At the r2SCAN+rVV10 level, hexagonal TlBr (space group P6₃/mmc) shows a ΔHf of -0.92 eV/atom. Experiment gives TlBr (Pm-3m) a formation enthalpy of -173 kJ/mol (298 K).
According to linear response in r2SCAN, trigonal Nb₂CSe₂ (space group P3̄m1) has an electron-phonon coupling parameter λel-ph of 0.38.
At the r2SCAN+rVV10 level, ScBrCl4 (space group C2/c) shows a calculated density of 2.58 g/cm^3 and an E_coh per atom of 3.50 eV/atom.
At the r2SCAN level, hexagonal SrPd₂Ag₃ (space group P6/mmm) shows a net spin moment of 0.00 μB/atom.
At the r2SCAN level, trigonal LiThCuP₂ (space group P3m1) shows an electronic contribution to the dielectric constant of 13.92, a lowest optical phonon frequency at Γ of 93 cm⁻¹ and a highest optical phonon frequency for q → 0 including the nonanalytic term of 487 cm⁻¹.
At the HSE06 level, tetragonal LuScN₂ (space group P4/mmm) shows a calculated Eg^dir of 0.79 eV, a calculated density of 8.29 g/cm^3 and an energy above the convex hull of competing phases of 46 meV per atom.
According to r2SCAN, tetragonal Li₂MoOsAl₄ (space group P4/mmm) has a mean atomic volume of 14.1 A^3/atom.
At the HSE06+D3 level, monoclinic HgHSO₄ (space group P2₁/c) shows a mean atomic volume of 14.3 A^3/atom.
According to r2SCAN, ScH (space group P4/nmm) has a phonon-limited resistivity at room temperature along the most conductive direction (r2SCAN) of 34.63 micro-ohm cm, a r2SCAN electrical resistivity anisotropy ratio (max/min) of 1.98, a ρph(77 K) from Ziman's formula with r2SCAN of 6.99 micro-ohm cm, a temperature coefficient of the phonon-limited resistivity at room temperature in r2SCAN of 0.377 % per K, a r2SCAN Drude scattering time τ at room temperature of 10.2 fs and a r2SCAN plasma frequency of 3.05 eV.
At the r2SCAN with independent particles and HSE06's gap, at long wavelengths level, K2PdH2 (space group Fdd2) (gap: HSE06, wavelength: 589, thickness: 500) shows an index of refraction n(λ → ∞) at the independent-particle level of 2.00 and a zero-frequency birefringence at the independent-particle level of 0.303.
At the r2SCAN+rVV10 level, KSbF6 (space group P42/mcm) shows a calculated density of 3.55 g/cm^3 and an E_coh per atom of 3.93 eV/atom. As measured, KSbF6 (cubic, Ia-3) has a density of 3.457 g/cm³.
According to r2SCAN, orthorhombic ThNbB₄ (space group Cmmm) has a calculated bandgap of 0.00 eV.
At the r2SCAN+rVV10 level, orthorhombic Hf₂ZrN₃I₃ (space group Pmmn) shows a ΔHf of -1.68 eV/atom.
At the r2SCAN level, tetragonal Nb₃VB₄O₁₆ (space group P4̄m2) shows a ΔHf of -2.67 eV/atom.
At the r2SCAN+rVV10 level, trigonal Tl₄Ba₃S₅ (space group P3̄m1) shows a ΔHf of -1.42 eV/atom.
According to r2SCAN, VMnCo3Sn (space group C2/m) has a mean atomic volume of 13.1 A^3/atom.